We ran HISS on interstitial H near the interface of SiO2 on Si(111) (2.5 Å into the Si from interface 2, bonded to 2 Si at charge +1, bonded to 1 Si at charge -1) (remark: one site in one model; a metastable level in HSE06; the same calculation in HSE06 missed its lab check) and found that its defect level (+1/0) above E$_{V}$ of silicon is 1.17 eV and its defect level (0/-1) above E$_{V}$ of silicon is 0.92 eV.